First-principles data

r2SCAN predicts that Si at the Σ11 (113)[1-10] symmetric tilt grain boundary in bcc W (1 solute atom per 1.00 nm²) (remark: not checked against measurements) has a free-surface segregation energy from a substitutional site in bulk W (negative if bound) (solute at its most stable site on either fracture surface) of -2.81 eV.